Calculated properties

Q: What does DFT (PBE) give for the (11-20) facet of NiFe (#187) (8.6 Å slab)?
A: The net magnetization is 1.71 Bohr magnetons per atom.

Q: What does DFT (PBE) give for a neutral Ru-on-Ni antisite in RuNiSi2 (Pmn21) (32-atom cell)?
A: The mean radial displacement of the defect's first coordination shell (positive outward) is 0.019 Å and the largest atomic shift in the host crystal is 0.115 Å.

Task: estimate the DFT-LDA result for the (11-20) facet of NiCuIn (#156) (6.3 Å slab).
Answer: surface energy 1.35 J/m2

Q: What does r2SCAN meta-GGA give for Fe substituting for Ir in IrO2 (P42/mnm) (1 in 8)?
A: The cell length a is 4.493 Å, the lattice parameter c is 3.145 Å, the mean dopant-site bond length (CN = 6) is 1.988 Å and the relative change in mean atomic volume is -0.270 %.

Q: What does r²SCAN+D3(BJ) give for the (110) facet of B32 lithium aluminide (11.2 Å slab)?
A: The average DOS within approximately ±0.2 eV of the Fermi level is 0.220 states/eV per atom.

Q: What does PBE+D3(BJ) give for the (010) facet of GeSiO4 (#65) (9.2 Å slab)?
A: The valence band maximum below the vacuum level is 7.50 eV.

Q: What does DFT (PBEsol) give for Si substituting for Sb in GeSb2Te4 (R-3m) (1 in 8)?
A: The substitution energy is 0.31 eV.

Q: What does revPBE give for the (100) surface of Mn2HgS3 (Imm2) (4.1 Å film) (remark: doubtful: it includes the strain energy of another functional's geometry)?
A: The surface energy is 0.32 J/m2.

Q: What does DFT (PBEsol) give for Au-site Ga (GaAu) in AuCd3 (#221) (1-in-8 replacement)?
A: The cell length a is 4.249 Å, the mean dopant-site bond length (CN = 12) is 3.026 Å and the relative change in mean atomic volume is 1.083 %.

Task: estimate the DFT (PBEsol) result for GaAlNAs (#156).
Answer: cell length a 3.519 Å, lattice parameter c 5.980 Å, density ρ 4.807 g cm⁻³, average nearest-neighbour interatomic distance 2.083 Å and minimum interatomic distance 1.970 Å

Task: estimate the DFT (PBE) result for the (11-20) surface of In2GaP2Sb (P3m1) (4.3 Å film).
Answer: average nearest-neighbour interatomic distance 2.484 Å, distance between the top and bottom atomic planes of the slab 3.292 Å and minimum interatomic distance 2.318 Å

Task: estimate the r2SCAN meta-GGA result for the (010) facet of Zr2Ti2NbN5 (#71) (6.6 Å slab).
Answer: vacuum work function 2.39 eV

Task: estimate the r²SCAN+SOC result for Ga substituting for Ge (next to 6 Co and 3 Ti) in Ti3Co3Ge2Si (P3) (1 in 6).
Answer: average DOS within approximately ±0.4 eV of the Fermi level 0.646 states/eV per atom

Q: What does DFT (PBEsol) give for the (11-20) facet of Mg2Cd2HgS5 (#160) (4.1 Å slab)?
A: The average nearest-neighbour interatomic distance is 2.408 Å, the distance between the top and bottom atomic planes of the slab is 2.575 Å and the minimum interatomic distance is 2.365 Å.

Task: estimate the WC result for Y2ScAlO6 (P-6m2).
Answer: calculated Eg 3.05 eV

Q: What does PBE+D3 give for the (11-20) facet of MgZnO2 (#160) (9.8 Å slab)?
A: The valence band maximum below the vacuum level is 5.53 eV.

Task: estimate the MACE-MPA-0 (machine-learned potential) result for the (111) surface of L12 AuCu3 (Pm-3m) (10.7 Å film).
Answer: surface energy 0.99 J/m2

Q: What does DFT (PBE) give for a 2D form of Zr4TeS3Se4 (remark: doubtful: the cell and its end members may not have kept one structure)?
A: The mixing enthalpy ΔH_mix with respect to ZrSSe and ZrTeSe in the same 2D structure is 4.037 meV/atom.

Task: estimate the DFT (PBE) result for the (100) facet of Cs2PdI2F4 (#12) (13.3 Å slab).
Answer: calculated Eg 0.76 eV

Q: What does DFT (PBEsol) give for the (100) surface of matlockite-type SrFBr (P4/nmm) (8.3 Å film)?
A: The valence band maximum below the vacuum level is 6.00 eV.

Q: What does r2SCAN meta-GGA give for neutral antisite Ti on the Si sublattice (TiSi) (next to 4 Pd, 4 Si and 3 Ti) in TiPdSi2 (#31) (32 atoms per supercell, pure elements as reference) (remark: doubtful: it includes the strain energy of another functional's geometry)?
A: The defect formation energy is -0.50 eV.

Task: estimate the r²SCAN+rVV10 result for Se-site Sb (SbSe) (site 1 of 3) in dialuminum triselenide (#9) (with 16.7% antimony).
Answer: highest spin moment of any atom 0.320 μ_B

Task: estimate the DFT-LDA result for a 2D form of Sb4Se3Te3 (#10) (1L nanosheet) (remark: doubtful).
Answer: harmonic mean of the directional hole effective masses 0.198 m0

Task: estimate the revPBE+D3(BJ) result for Na4BiSb3Se8 (R-3m) (remark: doubtful: it includes the strain energy of another functional's geometry).
Answer: E_form -0.68 eV per atom